Computed values

## NiRhSn₂ (#26)
r2SCAN results
unscreened Drude plasma energy: 4.04 eV
minimum Drude plasma frequency over polarization directions: 3.10 eV
lowest plasmon excitation energy: 15.52 eV
plasmonic quality factor −ε_1/ε_2 at 633 nm: 0.05
percentage of solar radiation absorbed by an opaque slab: 44 %
VLT (10 nm film): 27 %

## Zr3C2P (P63/mmc)
r2SCAN results
unscreened Drude plasma energy: 3.99 eV
minimum Drude plasma frequency over polarization directions: 1.81 eV
lowest plasmon excitation energy: 19.43 eV
percentage of solar radiation absorbed by an opaque slab: 51 %
VLT (10 nm film): 23 %
hyperbolic bandwidth: 0.54 eV

## ordered SrGe₁.₅Si₀.₅ (#69)
r2SCAN results
unscreened Drude plasma energy: 3.95 eV
minimum Drude plasma frequency over polarization directions: 2.71 eV
lowest plasmon excitation energy: 12.78 eV
plasmonic quality factor −ε_1/ε_2 at 633 nm: 0.35
percentage of solar radiation absorbed by an opaque slab: 46 %
VLT (10 nm film): 40 %

## ordered Zr₂Se₂.₅S₀.₅ (#12)
r2SCAN results
unscreened Drude plasma energy: 2.65 eV
minimum Drude plasma frequency over polarization directions: 0.94 eV
lowest plasmon excitation energy: 1.00 eV
above-plasmon transparency window width: 0.00 eV
percentage of solar radiation absorbed by an opaque slab: 54 %
VLT (10 nm film): 31 %

## HfNi₈Y₃ (#160)
r2SCAN results
unscreened Drude plasma energy: 2.70 eV
minimum Drude plasma frequency over polarization directions: 2.48 eV
lowest plasmon excitation energy: 13.43 eV
plasmonic quality factor −ε_1/ε_2 at 633 nm: 0.46
percentage of solar radiation absorbed by an opaque slab: 36 %
VLT (10 nm film): 20 %

## Ra (#229)
r2SCAN results
unscreened Drude plasma energy: 2.81 eV
lowest plasmon excitation energy: 6.19 eV
plasmonic quality factor −ε_1/ε_2 at 633 nm: 0.40
percentage of solar radiation absorbed by an opaque slab: 41 %
VLT (10 nm film): 39 %
mean ε2 over 800–2500 nm (interband only, no Drude term): 23

## Ag₂CuZn (#44)
r2SCAN results
unscreened Drude plasma energy: 8.09 eV
minimum Drude plasma frequency over polarization directions: 7.56 eV
plasmonic quality factor −ε_1/ε_2 at 633 nm: 5.4
percentage of solar radiation absorbed by an opaque slab: 14 %
VLT (10 nm film): 51 %
hyperbolic bandwidth: 0.00 eV

## Al₉PtSr (#194)
r2SCAN results
unscreened Drude plasma energy: 4.16 eV
minimum Drude plasma frequency over polarization directions: 3.97 eV
lowest plasmon excitation energy: 14.85 eV
plasmonic quality factor −ε_1/ε_2 at 633 nm: 0.22
percentage of solar radiation absorbed by an opaque slab: 33 %
VLT (10 nm film): 13 %